Computed values

formula  theory  remark  result
amorphous As43Ge12Se45  r²SCAN with HSE06's shift  a learned potential made the glass; this method failed a lab check: Tauc gap, between like materials  theoretical optical band gap Eg from the Tauc plot 1.39 eV
amorphous (SiO2)0.674(SrO)0.221(Al2O3)0.105  r²SCAN with HSE06's shift  a learned potential made the glass  theoretical optical band gap Eg from the Tauc plot 6.53 eV; refractive index at a wavelength of 633 nm 1.556
amorphous (Al2O3)0.682(Sc2O3)0.136(HfO2)0.182  r²SCAN with HSE06's shift  a learned potential made the glass  theoretical optical band gap Eg from the Tauc plot 5.86 eV; refractive index at a wavelength of 633 nm 1.791
amorphous Si0.83Al0.09B0.08O0.958N0.638  r²SCAN with HSE06's shift  a learned potential made the glass  theoretical optical band gap Eg from the Tauc plot 5.44 eV; refractive index at a wavelength of 633 nm 1.710